First-principles data

## Ru2Co3, (001) slab, about 13 Å thick ({110} on the underlying cubic axes)
r2SCAN meta-GGA results
electronic density of states near the Fermi level (within about 0.2 eV): 1.043 states/eV per atom
spin polarization near EF: -32.34 %
maximum spin magnetic moment on a single atom: 2.012 μ_B

## hexagonal tantalum(IV) telluride (TaTe2) in P-6m2, 2D sheet, 1 layer
DFT-LDA results
electronic density of states near the Fermi level (within about 0.2 eV): 0.949 states/eV per atom

## θ-Al2Cu, (101) facet, 5.6 Å film
DFT-LDA results
electronic density of states near the Fermi level (within about 0.2 eV): 0.405 states/eV per atom

## tetragonal Sc4ZrCu5 in P4/mmm
r2SCAN meta-GGA results
electronic density of states near the Fermi level (within about 0.2 eV): 0.789 states/eV per atom

## tetragonal AgCu9 in P4/mmm, (101) facet, 5.1 Å film
HSE06 hybrid DFT results
remark: doubtful: the k-mesh, or the interpolation on it, may be too coarse
electronic density of states near the Fermi level (within about 0.2 eV): 0.283 states/eV per atom

## tetragonal cerium dicarbide in I4/mmm, (110) facet, 13.1 Å film
r²SCAN+D4 results
remark: doubtful: the average over energy may be far from the value at the Fermi level itself, and can even change the other way
electronic density of states near the Fermi level (within about 0.2 eV): 1.675 states/eV per atom

## orthorhombic Sc2WBiO8 in Cmmm, (010) facet, 10.3 Å film
GGA-PBEsol results
electronic density of states near the Fermi level (within about 0.2 eV): 0.115 states/eV per atom

## orthorhombic LaNi2SbN in Cmcm, (100) facet, 5.6 Å film
GGA-PBEsol results
electronic density of states near the Fermi level (within about 0.2 eV): 0.878 states/eV per atom